Calculated properties

* trigonal Sr₂TeCl₂ [P-3m1], on the lattice of Ca2TeCl2: rev-vdW-DF2 (remark: doubtful) hole mass (harmonic mean over directions) 0.675 m_e
* monoclinic B₂PN [Pm]: GFN1-xTB (tight binding) (remark: doubtful) hole mass (harmonic mean over directions) 0.497 m_e